DFT results

PET-OMat-S (machine-learned potential) gives orthorhombic PtCdGa₄Bi₄ (space group C222) (under 4.5 GPa) a volume of 24.4 Å³/atom.

GGA-PBE predicts that tetragonal ordered Cd₀.₂Zn₀.₈Se (space group I4̄m2) ((001) plane strained biaxially by +2.4%) has a volume of 25.2 Å³/atom.

GGA-PBE predicts that Hf3TiAl2C2 (space group P-3m1) has a volume of 16.1 Å³/atom.

r²SCAN gives rhombohedral Pb₂CGe (space group R3m) a volume of 22.2 Å³/atom.